| formula | space group | system | functional | mean distance to the nearest neighbour [Å] | distance between the film's outermost nuclei [Å] | shortest distance between two atoms [Å] |
|---|---|---|---|---|---|---|
| Hf3RhS6(11-20) surface | No. 148 | thickness t = 9.1 Å | r²SCAN | 2.428 | 9.037 | 2.349 |